Compound; Space group; Case; Method; Remark; Result
monoclinic Ca3Pt6PdB2; C2/m, no. 12; point defect Au(Pt), sublattice concentration 1/18; r2SCAN; -; substitutional energy 1.0 eV
monoclinic KAuS3; C2/c, no. 15; point defect Cs(K), sublattice concentration 1/6; vdW-DF3-opt1; doubtful: it includes the strain energy of another functional's geometry; substitutional energy -0.2 eV
Ba2CaPt7B2; C2/m; -; r2SCAN; -; "unit cell dimension a 9.688 Å; b-axis length 5.594 Å; c-axis length 8.541 Å"
Ta4Ga2N; Pbam; neutral Ta vacancy (15-fold site), 28-atom cell, from the pure elements; PET-OMat-S (machine-learned potential); -; E_f 2.4 eV
orthorhombic CuBiO3 (100) surface; Pnma, no. 62; 6.6 Å thin film; PBEsol+DMFT; -; "maximum dynamically screened moment of a d shell in the paramagnetic state 0.144 μB; maximum short-time (τ = 0) d-shell moment 0.785 μB; mass enhancement factor 1.135"
tetragonal SrCo4Ge6; I-42m, no. 121; -; PBEsol; -; E_form -0.4 eV per atom
PtPd3In4; R-3m; neutral Pt vacancy, 32-atom cell; PBEsol; -; density of electronic states g(E) within roughly 0.4 eV on either side of the Fermi level 0.387 states/eV per atom
rhombohedral La3Y5S8; R-3m, no. 166; point defect P(S) (next to 2 La and 4 Y), sublattice concentration 1/16; r2SCAN; -; density of electronic states g(E) within roughly 0.4 eV on either side of the Fermi level 0.465 states/eV per atom
trigonal TiMo3N4; P3m1, no. 156; -; HSE06; -; E_form -0.7 eV per atom
rock-salt scandium monosulfide; -; -; r²SCAN+D3(BJ)-ATM; -; density of electronic states g(E) within roughly 0.4 eV on either side of the Fermi level 0.494 states/eV per atom
Ta5WMo6; Immm; (001) surface, 20.3 Å film; r2SCAN; -; surface formation energy 3.0 J/m^2
Nb2VW; P4/mmm; Zr substituting for V, 1 in 8; HSEsol; "not the ground state; doubtful"; density of electronic states g(E) within roughly 0.4 eV on either side of the Fermi level 0.982 states/eV per atom
RbBS2; R-3c; (10-11) surface, 11.2 Å film; PBEsol; -; valence band maximum below the vacuum level 5.0 eV
monoclinic Ba5Bi2O2 (110) surface; C2/m, no. 12; 10.3 Å thin film; HSE06; -; "mean nearest-neighbor separation 2.707 Å; vertical distance between the film's topmost and bottommost nuclei 9.202 Å; minimum nearest-neighbour distance 2.397 Å"
orthorhombic BaScAuS3; Cmcm, no. 63; point defect Au(S)^{×} (3-fold site), 36 atoms/cell; PBEsol; -; "mean radial displacement of the defect's first coordination shell (positive outward) 0.021 Å; maximum change in position of a host atom 0.377 Å"
Sn3SiSe8; C222; -; PBEsol; -; density of electronic states g(E) within roughly 0.4 eV on either side of the Fermi level 0.374 states/eV per atom
Ga8As7Sb; Pm; neutral As vacancy (site 4 of 7), 32-atom cell; HSE06; -; "calculated maximum gap around the Fermi energy 0.300 eV; calculated HOMO-LUMO gap 0.000 eV"
cubic Pd (palladium); Fm-3m, no. 225; point defect Ta(Pd), 3.7% Ta doping; r2SCAN; -; density of electronic states g(E) within roughly 0.4 eV on either side of the Fermi level 1.366 states/eV per atom
La2BiTe; R-3m; Se substituting for Te, 1 in 7; r²SCAN+SOC; -; density of electronic states g(E) within roughly 0.4 eV on either side of the Fermi level 0.474 states/eV per atom
orthorhombic copper germanate; -; point defect Cl(O) (3-fold site), sublattice concentration 1/24; r²SCAN+D3(BJ)-ATM; "not the ground state; doubtful: it includes the strain energy of another functional's geometry"; substitutional energy 1.7 eV
AgSO3; C2/m; -; r²SCAN+D3(BJ); -; average distance from S to its 3 nearest neighbors 1.509 Å
orthorhombic CoNi3Si8; Cmmm, no. 65; point defect Si(i)^{×}, supercell size: 24 atoms, reference: pure elements; LDA; doubtful: it includes the strain energy of another functional's geometry; E_f 4.2 eV
tetragonal TaNbMo2 (110) surface; P4/mmm, no. 123; 4.5 Å thin film; HSE06; -; density of electronic states g(E) within roughly 0.2 eV on either side of the Fermi level 0.942 states/eV per atom
EuHgPb; P63mc; (10-10) surface, 17.2 Å film; r2SCAN; -; magnetic moment per atom 2.4 μB/atom